{"compound": "GeBiSb3Te7", "space_group": "P3m1", "system": "neutral V_Te (site 5 of 7), supercell size: 36 atoms", "method": "rev-vdW-DF2", "avg. 1NN radial relaxation around the defect (+ outward, − inward) [Å]": -0.067, "maximum host-atom displacement Δr_max [Å]": 0.672}
{"compound": "AcN", "space_group": "P63mc", "system": "(10-10) surface, 11.0 Å film", "method": "PET-OMat-S (machine-learned potential)", "surface energy γ [J/m²]": 0.61}
{"compound": "gallium aluminum arsenide GaAl3As4", "space_group": "Pm", "method": "DFT-PBE", "calculated largest eigenvalue gap in the neighborhood of the Fermi level [eV]": 1.212, "calculated electronic gap between occupied and empty levels [eV]": 1.212, "measured": "Ga0.25Al0.75As (alloy, F-43m): band gap 2.0 eV (300 K, indirect, Schottky barrier photoresponse)"}
{"compound": "ZnSe", "system": "(11-20) film, about 8 Å thick, with Te for the outermost Se", "method": "hybrid DFT (HSE06)", "valence band maximum below the vacuum level [eV]": 6.17}
{"compound": "NiClI", "space_group": "R3m", "system": "two-dimensional structure, 2 layers thick", "method": "DFT (LDA)", "total magnetic moment per atom [μB/atom]": 0.00}
{"compound": "Sr3Zn6As2PSb3", "space_group": "P31m", "method": "PET-OMAD-S (machine-learned potential)", "heat of formation [eV atom⁻¹]": -0.55}
{"compound": "W3Mo2 intermetallic", "space_group": "Fmmm", "system": "(010) facet, 6.7-Å-thick slab", "method": "optB88-vdW", "remark": "doubtful: it includes the strain energy of another functional's geometry", "surface energy γ [J/m²]": 3.30}
{"compound": "GeSi3O8", "space_group": "Immm", "system": "Ag_Si (site 1 of 2), 1 of 9 replaced", "method": "DFT-PBEsol", "lattice parameter a [Å]": 5.556, "cell length b [Å]": 6.044, "c-axis lattice parameter [Å]": 6.111, "⟨d⟩ from the doped site to its 6 NNs [Å]": 1.994, "per-atom volume change ΔV/V0 [%]": 3.702}
{"compound": "indium aluminum gallium oxide InAlGa2O6", "space_group": "Cm", "method": "PBE+D3(BJ)", "remark": "doubtful: it includes the strain energy of another functional's geometry", "heat of formation [eV atom⁻¹]": -2.07}
{"compound": "alpha-SnO", "system": "Sb_Sn, Sb doping level: 12.5%", "method": "r²SCAN+D3(BJ)", "electronic density of states near the Fermi level (within about 0.4 eV) [states/eV per atom]": 0.104}
{"compound": "PdNi intermetallic", "space_group": "Pmmn", "method": "PET-OMat-S (machine-learned potential)", "remark": "without LO-TO splitting", "highest Γ-point phonon frequency [cm-1]": 234}
{"compound": "bronze-phase TiO2", "system": "(100) facet, 11.7-Å-thick slab", "method": "DFT-PBEsol", "CBM depth below vacuum [eV]": 4.73, "measured": "TiO2 (phase not stated): electron affinity 4.1 eV"}